Crystal; Space group; System; Theory; Remark; Result
cubic Laves phase Pd2Sr; -; r2SCAN-relaxed structure; DFT-PBEsol; -; "specific Sharvin conductance, (001) plane 0.314 ×10¹⁵ S/m²; specific Sharvin conductance, (110) plane 0.313 ×10¹⁵ S/m²; specific Sharvin conductance, (111) plane 0.316 ×10¹⁵ S/m²"
α-quartz SiO2; P3221; P on O's site, net spin 1 μB at charge +4 and 0 μB at charge +3, in a metastable form at charge +4; HISS; "it has rearranged away from the named sites; one charge is never the lowest (negative U); an unsure charge correction; one vibration describes it poorly; such barriers missed their lab check, and real ones can be far lower"; "Marcus barrier height for electron trapping at the defect with charge +4 2.40 eV; classical barrier for hole capture at charge state +3 (configuration-coordinate diagram) 0.46 eV; E_b (Marcus), hole capture, q = +3 0.16 eV"
gas-phase dissociative ionization e⁻ + AlH2(NHMe) → AlH(NHMe)⁺ + H + 2 e⁻; -; -; ωB97M-V//ωB97X-D3(BJ); not checked against measurements; thermochemical reaction threshold ΔE(0 K) 10.33 eV
a-InGaZnO4 (cooling rate 3 K/ps); -; "O atom (neighbours Ga at 1.90 Å (which has 4 O), Ga at 1.98 Å (5 O), In at 2.20 Å (5 O), In at 2.23 Å (5 O); 2.24 Å from the defect) at an O vacancy (charge +2; the missing O was bonded to 3 In; nearest metals In at 1.9 Å, In at 2.3 Å, In at 2.3 Å, Ga at 3.0 Å and Ga at 3.5 Å)"; HSE06 on r2SCAN geometries; "such values missed their lab check; a learned potential made the glass"; "¹⁷O NMR quadrupolar coupling parameter C_Q -2.16 MHz; asymmetry η_Q of the quadrupole coupling tensor 0.28"
wet-etch step in which H3PO4 in water breaks the Si-O bond of the SiO2 cluster model SiF3-OSi(OH)2F; -; 3 extra explicit H2O, [etchant] = 1 M, associative pathway; ωB97M-V/SMD//B3LYP-D4; this method missed its lab check; "free energy of activation ΔG_act (25 °C, max. rise from reactants or any prior minimum) 37.9 kJ/mol; log10 of the per-bond transition state theory rate in s⁻¹ at 25 °C in 1 M etchant 6.2; log k_2 (Eyring, per bond, k_2 in M⁻¹ s⁻¹, 25 °C, infinite dilution) 6.4"
isolated neutral Na–Ar diatomic system; -; lowest electronic state found, head-on collision, vs. center-of-mass energy; scalar-relativistic MP2; not checked against measurements; "classical turning point at 1 eV 2.128 angstrom; classical turning point at 3 eV 1.825 angstrom; classical turning point at 10 eV 1.509 angstrom; classical turning point at 30 eV 1.205 angstrom; classical turning point at 100 eV 0.842 angstrom; classical turning point at 300 eV 0.604 angstrom"
Al3Nb; I4/mmm; D0_22 structure; DFT-r2SCAN; -; "lattice constant a 3.832 angstrom; unit cell dimension c 8.572 angstrom"
amorphous Si3N4 with 4.3×10¹⁴ cm⁻² NH2 and 4.3×10¹⁴ cm⁻² NH; -; "reaction [C2H2N3]* + MoO2Cl2 → Cl* + [C2H2N3]MoO2Cl at a full inhibitor layer of 1,2,4-triazole (bound by triazole + NH2* → C2H2N3* + NH3; 3.4 per nm²), less one molecule per cell,, 1.16 nm² surface unit cell, gas-phase pressure of 10 Pa"; transition-state theory on HSE06-D3(BJ)//r2SCAN+rVV10; "not checked against measurements; its edge-sharing tetrahedra may be unusually reactive; one patch of a glass that a learned potential made; the slab has a lower form; with estimated vibrations"; base-10 logarithm of the unimolecular rate constant from the adsorbed state in s⁻¹ at 400 °C -8.1